r²SCAN+D4+SOC run on In5N4P (11-20) in R3m, d_slab = 7.2 Å finished: γ_surf = 1.1 J/m2
GAM run on BaYBi (100) in I4/mmm, d_slab = 9.8 Å finished: density of states N(E) averaged over approximately E_F ± 0.2 eV = 1.326 states/eV per atom
r²SCAN+rVV10 run on Fe11Co2Pt2Ni in Pmm2 finished: density of states N(E) averaged over approximately E_F ± 0.4 eV = 0.626 states/eV per atom, spin polarization near the Fermi level = -56.87 %, max. atomic spin moment m_s = 3.149 μB
rev-vdW-DF2 run on Ga4Al2P3Sb3 in Pm, neutral Sb vacancy defect (next to 2 Al and 2 Ga), periodic cell with 24 atoms finished: calculated gap between the highest occupied and lowest unoccupied levels = 0.000 eV
SCAN run on BiSb6As in R3m finished: average volume per atom = 30 A^3/atom
r²SCAN run on RuPdGa2 in Fm-3m, neutral Ga on the Pd site, 32-atom supercell, referenced to the pure elements finished: defect formation energy = 2.6 eV
r²SCAN run on Ca6ZnAl (100) in I4/mmm, d_slab = 7.9 Å finished: vacuum work function = 3.0 eV
r²SCAN+SOC run on Ca2Zn4Ga3Si in P-4m2, In substituting for Zn (site 3 of 3), 1 in 12 finished: density of states N(E) averaged over approximately E_F ± 0.4 eV = 0.286 states/eV per atom
r²SCAN+rVV10 run on ZrCr6Ge6 (10-11) in P6/mmm, d_slab = 7.6 Å (remark: doubtful) finished: vacuum work function = 4.6 eV
HSE run on RaTe in Fm-3m, (110) surface, 12.6 Å film finished: electron affinity = 2.2 eV
HSE run on NaVF4 in P21/c (remark: doubtful) finished: calculated maximum bandgap in the neighbourhood of the Fermi energy = 3.196 eV
HSE run on ScHfZr6 in Amm2 finished: density of states N(E) averaged over approximately E_F ± 0.4 eV = 0.589 states/eV per atom
r²SCAN run on CaPS3, neutral S on the P site in a sheet, periodic cell with 40 atoms (remark: doubtful) finished: ionization potential (IP) = 5.6 eV
GGA-PBEsol run on NbV2Al in Fm-3m finished: max. atomic spin moment m_s = 1.429 μB
PBEsol+SOC run on Y3MnAl3SiGe in P-6 finished: magnetization M = 0.2 μB/atom
r²SCAN+D3(BJ) run on WMoCuAl9 in P312, Sn incorporated on the Al sublattice (site 4 of 4), 1-in-27 replacement finished: energy of substitution = 1.0 eV
HISS run on Hf2Ru6C (111) in Fm-3m, d_slab = 18.3 Å finished: density of states N(E) averaged over approximately E_F ± 0.2 eV = 0.599 states/eV per atom
DSH run on CaMg3O4 in Pmmm, neutral O vacancy defect (site 2 of 3), periodic cell with 32 atoms finished: calculated maximum bandgap in the neighbourhood of the Fermi energy = 4.734 eV, calculated gap between the highest occupied and lowest unoccupied levels = 4.734 eV
HSE run on Hf2ZnC (11-20) in R-3m, d_slab = 9.7 Å finished: density of states N(E) averaged over approximately E_F ± 0.2 eV = 0.475 states/eV per atom
PET-OMat-S (machine-learned potential) run on YAl4Sn in F-43m, neutral Sn vacancy defect, 48-atom supercell, referenced to the pure elements finished: defect formation energy = 0.9 eV
GGA-PBEsol run on VGa2Al8 in P-1 finished: elastic-constant Debye temperature T_D = 444.4 K
PBEsol+DMFT run on chromium dinitride in P63/mmc, neutral Cr vacancy defect, periodic cell with 54 atoms finished: maximum long-time d-shell magnetic moment in the paramagnetic phase = 0.121 μB, highest instantaneous on-site magnetic moment of the d electrons = 1.849 μB
GGA-PBEsol run on Co2GaGe in Fm-3m finished: elastic-constant Debye temperature T_D = 373.5 K
DFT-LDA run on MgVO3 in Cmcm, Fe substituting for V, 1 in 8 (remark: doubtful: the moment doesn't fit the electron count, so bands are partly filled on this k-mesh) finished: net μ_spin per cell = 10.72 μB, max. atomic spin moment m_s = 3.811 μB
r²SCAN run on YMn8Fe4 in I4/mmm finished: density of states N(E) averaged over approximately E_F ± 0.4 eV = 0.961 states/eV per atom, spin polarization near the Fermi level = -45.86 %, max. atomic spin moment m_s = 3.756 μB
r²SCAN run on Ba2Cu2HfS5 (010) in C2/m, d_slab = 7.8 Å finished: ionization potential (IP) = 4.3 eV
r²SCAN run on Pb2Ti3O8 (110) in C2/m, d_slab = 16.0 Å finished: electron affinity = 3.1 eV
HSE run on PdCrO4 in I41md, (110) surface, 8.9 Å film finished: ionization potential (IP) = 7.8 eV
r²SCAN run on Mn2CoSb in F-43m (remark: doubtful: the run may have ended in a false, metastable or unconverged electronic or spin state) finished: density of states N(E) averaged over approximately E_F ± 0.2 eV = 1.244 states/eV per atom, ⟨v_F⟩ = 2.303 10⁵ m/s, spin polarization near the Fermi level = -53.06 %, max. atomic spin moment m_s = 3.097 μB
HSE run on TaMoRh3Co3 in P-6m2, neutral Co vacancy, 24-atom cell, from the pure elements (remark: doubtful: it includes the strain energy of another functional's geometry) finished: defect formation energy = 1.4 eV
rMS-RPBEl run on LaCe2Sn3Bi6 in C2/m (remark: doubtful: it includes the strain energy of another functional's geometry) finished: mixing energy relative to LaSnBi2 and CeSnBi2 in the P4/mmm structure = -0.187 meV atom⁻¹
r²SCAN run on Ba2SrIn2As4 in C2/m finished: polycrystalline transverse sound velocity = 1.982 km s⁻¹, elastic-constant Debye temperature T_D = 210.5 K